Calculated properties

- orthorhombic Sr2AgGeSi2 (#69), aluminum on the silicon site, substitution level 1/8: DFT-LDA DOS within ~0.4 eV of EF 0.301 states/eV per atom